optB88-vdW gives tetragonal SrFCl (space group P4/nmm) (using the BaFCl cell parameters) a CBM effective mass of 0.40 m0. DFT-r2SCAN gives tetragonal mercurous bromide (space group I4/mmm) (uniaxially strained by +1.6% along [100], zero transverse strain) a CBM effective mass of 0.36 m0. DFT-r2SCAN predicts that tetragonal AlBN2 (space group P-4m2) (-2% (100) biaxial strain) has a CBM effective mass of 0.41 m0. DFT (LDA) gives InScZnO4 (space group R3m) (+2% biaxial strain in the (0001) plane) a CBM effective mass of 0.26 m0. vdW-DF2 gives monoclinic CdZn2SeTe2 (space group Cm) (+1.2% (010) biaxial strain) a CBM effective mass of 0.05 m0. DFT-r2SCAN predicts that Ca4As2Se (space group P-6m2) has a CBM effective mass of 0.26 m0. PW91 gives orthorhombic ordered Si0.5Ge0.5 (space group Imm2) (uniaxial [100] strain of +1.6%) a CBM effective mass of 0.28 m0. DFT (LDA) predicts that ScGe2SbTe5 (space group P3m1) (+0.5% biaxial strain in the (10-10) plane) (remark: doubtful: the k-points may have missed a band edge, or a crossing of bands) has a CBM effective mass of 0.46 m0. DFT-PBE gives rhombohedral Li2HfWO6 (space group R3) (uniaxial [0001] strain of -3%) (remark: doubtful) a CBM effective mass of 1.23 m0. DFT-PBE gives monoclinic Al2GeSiO7 (space group Cm) a CBM effective mass of 0.45 m0. DFT-r2SCAN gives rhombohedral ordered Y3Sc0.5Ga0.5N4 (space group R-3m) a CBM effective mass of 0.30 m0. GLLB-SC predicts that Cs2SrV4O12 (space group P4/mmm) (+1.5% uniaxial strain along [001]) has a CBM effective mass of 3.25 m0. DFT (LDA) gives monoclinic LaSb3O8 (space group Cm) (using the LaBi3O8 cell parameters) a CBM effective mass of 1.51 m0. BLYP gives tetragonal sodium lanthanum titanate (space group I-42m) a CBM effective mass of 0.76 m0. GFN1-xTB (tight binding) gives 3R-MoSSe (space group R3m) (-1% (0001) biaxial strain) (remark: doubtful: it relaxed to a cell whose proportions differ from the given one's by over 8%) a CBM effective mass of 0.92 m0. DFT-PBE predicts that rhombohedral Al7P2As5 (space group R3m) has a CBM effective mass of 0.33 m0.